Calculated properties

formula	symmetry	method	energy offset between the first and second valence bands [eV]
RbBa₂AcF₈ (rubidium barium actinium fluoride)	#119	DFT (r2SCAN)	0.00
RbLiHgTe₂ (rubidium lithium mercury telluride)	#119	r2SCAN+rVV10	0.00
Ra2In2O5	Ima2	DFT (r2SCAN)	0.33
BaSbTe3	P212121	r2SCAN+rVV10	0.00
strontium tantalum oxynitride (SrTaO₂N)	#9	DFT (r2SCAN)	0.00
Li₂TlInF₆ (lithium thallium indium fluoride)	#148	DFT (r2SCAN)	1.48
K₃Ag₃As₂ (potassium silver arsenide)	#166	r2SCAN+rVV10	0.00
CsSmCdSe3	Cmcm	r2SCAN+rVV10	0.01
Zn₄Te₃Se	#215	r2SCAN+rVV10	0.00
YIn₃Se₄ (yttrium indium selenide)	#166	r2SCAN+rVV10	1.66
Pb₃GeSe₄	#160	r2SCAN+rVV10	0.22
Rb₃K₄LiCl₈ (rubidium potassium lithium chloride)	#12	r2SCAN+rVV10	0.00